First-principles data

According to HSE06, a Pt interstitial (Pt_i) in zinc telluride has a dNN(Pt–Zn) at q = +1 of 2.59 Å.